Simulation summary

LAK on r2SCAN geometries predicts that an O atom (bonded to 3 In and 1 Ga; 3.21 Å from the defect) at an O vacancy holding one H (charge -1; as H on metal; the missing O was bonded to 3 In and 1 Ga; nearest metals Ga at 1.9 Å, In at 2.6 Å, In at 2.7 Å, In at 3.1 Å and Ga at 3.2 Å) in a-InGaZnO4 (low density, 5.53 g/cc) (remark: such values missed their lab check; a learned potential made the glass; metals trap two of the electrons, and in HSE06 such forms are almost never as stable as charge +1; includes a lasting rearrangement of the glass; the sign means little, as η is near 1) has a quadrupole coupling C_Q of ¹⁷O of 1.78 MHz.